Computed values

Task: estimate the r2SCAN+rVV10 result for 2-atom Ir cluster on α-cristobalite SiO2(101) with 4.9 Cl per 100 Å² (not reacted with the substrate) (remark: this method missed its lab check; an atom lies within the surface; rests on an intact structure that is metastable against reacting with the surface).
Answer: energy of the heaped or upright form less the flat-lying form 0.55 eV

Task: estimate the r2SCAN+rVV10 result for Ru_6 cluster on the clean Ti-terminated TiN(111) surface (not reacted with the substrate) (remark: this method missed its lab check; a much lower form may have been missed; a larger cell may hold a lower, longer shape; the slab's magnetism may be an artefact; the heaped form may be barely stable, or a saddle).
Answer: energy of the heaped or upright form less the flat-lying form 5.34 eV